Calculated properties

Calculations on an O atom (bonded to 2 In and 2 Zn; 3.05 Å from the defect) at an O vacancy holding one H (charge +1; as H on metal; the missing O was bonded to 2 In and 1 Ga; nearest metals Ga at 1.8 Å, In at 2.0 Å, In at 2.4 Å, Zn at 3.2 Å and Zn at 3.3 Å) in a-InGaZnO₄ model prepared by cooling at 3 K/ps with r2SCAN meta-GGA (remark: such values missed their lab check; a learned potential made the glass) yield a ¹⁷O quadrupole coupling C_Q (eQV_zz/h) of 2.70 MHz and a quadrupole asymmetry parameter η of 0.30.
With r2SCAN meta-GGA, we obtain for an O atom (bonded to 4 In; 3.00 Å from the defect) at interstitial H (charge -1; as a hydroxyl; nearest metals In at 2.4 Å, In at 2.5 Å, In at 2.9 Å, Ga at 2.9 Å and Ga at 3.3 Å) in amorphous 3:1:1 indium-gallium-zinc oxide (remark: such values missed their lab check; a learned potential made the glass; metals trap two of the electrons, and in HSE06 such forms are almost never as stable as charge +1) a ¹⁷O quadrupole coupling C_Q (eQV_zz/h) of 4.16 MHz and a quadrupole asymmetry parameter η of 0.29.
With r2SCAN meta-GGA, we obtain for an O atom (of a hydroxyl; neighbours Ga at 1.97 Å (which has 5 O), Ga at 1.99 Å (6 O); H at 0.970 Å; 0.97 Å from the defect) at interstitial H (charge +1; as a hydroxyl; nearest metals Ga at 2.5 Å, Ga at 2.5 Å, Ga at 2.7 Å, Ga at 3.3 Å and Ga at 3.5 Å) in amorphous InGaO_x (In/Ga = 1/2) (remark: such values missed their lab check; a learned potential made the glass) a ¹⁷O quadrupole coupling C_Q (eQV_zz/h) of -6.19 MHz and a quadrupole asymmetry parameter η of 0.40.
Calculations on an O atom (of a hydroxyl; neighbours Zn at 1.94 Å (which has 4 O), Ga at 2.14 Å (5 O), In at 2.25 Å (4 O); H at 1.001 Å; 1.0 Å from the defect) at interstitial H (charge -1; as a hydroxyl; nearest metals Zn at 2.4 Å, Ga at 2.5 Å, Ga at 2.6 Å, In at 2.8 Å and Ga at 2.8 Å) in amorphous 2:1:2 indium-gallium-zinc oxide with HSE06 on r2SCAN geometries (remark: such values missed their lab check; a learned potential made the glass; the structure isn't a minimum in HSE06; it may ionize in a larger cell; metals trap two of the electrons, and in HSE06 such forms are almost never as stable as charge +1; includes a lasting rearrangement of the glass) yield a ¹⁷O quadrupole coupling C_Q (eQV_zz/h) of -3.77 MHz and a quadrupole asymmetry parameter η of 0.33.
With LAK on r2SCAN geometries, we obtain for an O atom (bonded to 3 In and 1 Zn at 2.10 to 2.25 Å) in amorphous 10:1:1 indium-gallium-zinc oxide (pristine structure from quench run 3) (remark: such values missed their lab check; a learned potential made the glass) a ¹⁷O quadrupole coupling C_Q (eQV_zz/h) of 2.54 MHz.
With r2SCAN meta-GGA, we obtain for an O atom (bonded to 3 In and 1 Zn; 2.90 Å from the defect) at interstitial H (charge -1; as a hydroxyl; nearest metals Zn at 2.4 Å, Zn at 2.4 Å, Zn at 2.6 Å, In at 2.6 Å and In at 2.7 Å) in amorphous 3:1:2 indium-gallium-zinc oxide (remark: such values missed their lab check; a learned potential made the glass; it may ionize in a larger cell; metals trap two of the electrons, and in HSE06 such forms are almost never as stable as charge +1) a ¹⁷O quadrupole coupling C_Q (eQV_zz/h) of -0.85 MHz and a quadrupole asymmetry parameter η of 0.49.
With r2SCAN meta-GGA, we obtain for an O atom (bonded to 3 Ga; 3.41 Å from the defect) at an O vacancy holding two H (charge +2; as one H on metal and a hydroxyl; the missing O was bonded to 3 Ga; nearest metals Ga at 1.8 Å, Ga at 1.8 Å, Ga at 2.6 Å, Ga at 3.1 Å and Ga at 3.5 Å) in amorphous Ga2O3 (remark: such values missed their lab check; a learned potential made the glass) a ¹⁷O quadrupole coupling C_Q (eQV_zz/h) of 5.16 MHz and a quadrupole asymmetry parameter η of 0.47.
With LAK on r2SCAN geometries, we obtain for an O atom (bonded to 2 In and 2 Zn at 1.94 to 2.26 Å) in amorphous 5:1:3 indium-gallium-zinc oxide (pristine structure from quench run 4) (remark: such values missed their lab check; a learned potential made the glass) a ¹⁷O quadrupole coupling C_Q (eQV_zz/h) of -0.77 MHz.